DFT results

Task: estimate the HSE06 (relaxed in HSE06) result for hydrogen interstitial (H_i) in low-density amorphous InGaZnO₄, density 5.24 g/cc (number of atoms: 168, sample index: 1) (remark: a learned potential made the glass; the activation energy is too high, to judge by measurements).
Answer: effective long-range hopping barrier with the deepest site as energy zero, charge +1 1.20 eV